Calculated properties

Formula	Space group	Case	Method	Remark	¹¹⁵In isotropic hyperfine constant [MHz]	b(¹¹⁵In) (A∥ = a + 2b) [MHz]
bixbyite indium oxide	Ia$\bar{3}$	Mo at the In position, charge +1, spin 1, on the In site with 6 O at a mean 2.19 Å, about C2 symmetry, nucleus: In with 6 O at 2.17 to 2.27 Å, 3.38 Å from the atom with the most spin, mean of 2 alike	DD-PBE0 on HSE06 geometries	the isotropic part lacks core polarization	106	1.57